We ran r2SCAN+rVV10 on ClI₃MoO (space group Cm) (remark: doubtful: the cell and its end members may not have kept one structure) and found that its energy of mixing ΔE_mix (reference states: MoOCl₄ and MoOI₄, both in space group I4) is 8.984 meV/atom.
When Cl₃IMoO (space group P1) is calculated with r2SCAN+rVV10 (remark: doubtful: the cell and its end members may not have kept one structure), the energy of mixing ΔE_mix (reference states: MoOCl₄ and MoOI₄, both in space group I4) is 8.677 meV/atom.
We ran rev-vdW-DF2 on ClI₇Mo₂O₂ (space group P1) (remark: doubtful: the cell and its end members may not have kept one structure) and found that its energy of mixing ΔE_mix (reference states: MoOCl₄ and MoOI₄, both in space group I4) is 3.629 meV/atom.